Simulation summary

(CH$_{3}$)$_{3}$CN(ads) layer on Mo$_{2}$N(001) (β phase, Mo/N-term.), 1.62 nm² cell / rev-vdW-DF2 (remark: a forced packing, past saturation) / work function of the adsorbate-covered surface at 4.3 per nm²: 2.96 eV / average net Bader charge on each adsorbate at 4.3 nm^-2: -0.73 e
GaAs (gallium monoarsenide), Ca-on-Ga substitution (Ca$_{Ga}$), charge -1 / r2SCAN / isotropic on-site force constant of Ca: 8.0 eV/Å²
gas-phase reaction Ge(OH) → Ge + OH / CCSD(T)//PBE0-D3(BJ) (remark: not checked against measurements) / reaction enthalpy for bond cleavage at 298 K: 401.1 kJ mol⁻¹
polar orthorhombic (Pca21) HfO2 with Ca on 3.12% of the cation sites and compensating vacancies on 1.56% of the O sites, (001) film at +1% biaxial strain, one quasi-random Hf31CaO63 cell, uniform polarization reversal with oxygen crossing the cation planes, through Pbcm / r2SCAN (remark: the same calculation in r2SCAN+rVV10 missed its lab check; real films switch at far lower fields) / theoretical intrinsic coercivity from the steepest slope of the polarization-reversal path, forward: 18.9 MV/cm / ideal coercive field from the steepest point of the switching energy profile, backward: 18.9 MV/cm
amorphous SiO$_{2}$ with 4.1 OH per 100 Å² of surface, reaction [C7H18NO2Si]* + Ru(tmm)(CO)3 → [C7H18NO2Si]Ru(tmm)(CO)2* + CO (Ru(tmm)(CO)3 = tricarbonyl(trimethylenemethane)ruthenium) at a full inhibitor layer of (3-aminopropyl)triethoxysilane (bound by APTES + H* → SiC7H18NO2* + C2H6O; 1.4 per nm²), 1.45 nm² cell / ωB97M-V//r2SCAN+rVV10 (remark: not checked against measurements; one patch of a glass that a learned potential made; other bonds change too; the slab has a lower form) / reaction energy to the adsorbed products, relative to the separated reactants: 0.04 eV / overall reaction energy, separated reactants to separated products: 0.05 eV
germanium (100) surface, 2×1 dimer reconstruction, with one hydrogen atom on each dimer atom, reaction Ge-H* + SiH4 → Ge-SiH3* + H2, 1.28 nm² cell, gas at 10 Pa / transition-state theory on HSE06-D3(BJ)//r2SCAN+rVV10 (remark: not checked against measurements; other bonds change too) / log10 of the desorption rate constant of the gaseous product in s⁻¹ at 250 °C: 12.0
amorphous In-Zn oxide (In:Zn = 1:3), Zn atom (neighbours O at 1.94, 1.97, 2.03 and 2.24 Å; nearest metal Zn at 2.75 Å; 2.28 Å from the defect) at an O vacancy (charge +1; the missing O was bonded to 2 In and 2 Zn; nearest metals In at 1.8 Å, Zn at 2.3 Å, In at 2.6 Å, Zn at 3.2 Å and Zn at 3.3 Å) / LAK on r2SCAN geometries (remark: a learned potential made the glass; it may ionize in a larger cell; this form is never the stable one in HSE06) / s contribution to the local spin moment in the PAW sphere: 0.002 electrons / p spin population ρ$_{p}$ inside the atom's PAW sphere: 0.004 electrons / d-orbital spin population in the atom's PAW sphere: 0.007 electrons
gas-phase ion-pair formation e⁻ + BH(NEtMe) → BH⁻ + NEtMe⁺ (rearranged) + e⁻ / CCSD(T)//ωB97X-D3(BJ) (remark: not checked against measurements) / 0 K thermochemical threshold energy: 9.63 eV
subsurface H interstitial in Rh(111), 1.8 H atoms/nm², most stable site up to 2.15 Å deep / rev-vdW-DF2 / maximum host-atom displacement Δr$_{max}$: 0.10 Å / elastic energy of the host crystal: 0.15 eV
Al5W (P6322), W on Al's site paired with one Al vacancy / r2SCAN (remark: not checked against measurements; a lower path may exist) / ΔV$_{m}$ for basal-plane hops: 2.5 Å³ / Vineyard prefactor of the jump rate, basal-plane hop: 5.0 THz / absolute value of the imaginary vibrational frequency at the transition state for diffusion within the basal plane: 1.5 THz
an extra Co atom in amorphous GeSe2, charge 0, mean over cells' lowest sites / r2SCAN (remark: a learned potential made the glass; the guest binds to a flaw of the glass in some cells) / q$_{Bader}$(Co): 0.54 e / spin moment of the whole cell (N↑ − N↓): 1.7 μB
amorphous In-Ga-Zn-O (In:Ga:Zn = 1:3:6), O atom (neighbours Ga at 1.83 Å (which has 4 O), Zn at 1.94 Å (4 O), In at 2.18 Å (5 O)), defect-free, quenched sample 3, 1 eV broadening, energy scale calibrated to ZnO's measured peak / LAK with a full core hole on r2SCAN geometries (remark: not checked against measurements; a learned potential made the glass) / O K-edge XAS peak cross-section (1st of 3 peaks): 0.98 Mb / O K-edge absorption cross section at the 2nd of 3 peaks: 0.94 Mb / absolute height of the 3rd of 3 oxygen K-edge absorption peaks: 0.31 Mb